First-principles data

compound; space group; case; theory; remark; highest phonon wavenumber at q = 0 (without LO–TO splitting) [cm^-1]
HgZnSeTe; P3m1; -; PET-OMat-S (machine-learned potential); without LO-TO splitting; 192
PdPtSe₂; P-3m1; -; GGA-PBE; without LO-TO splitting; 163
ScCl3; R-3; -; r2SCAN+rVV10; without LO-TO splitting; 358
InGa₂As₂Sb; I-4m2; [110], [001] shear strain component = +1.2%; PET-OMat-S (machine-learned potential); without LO-TO splitting; 226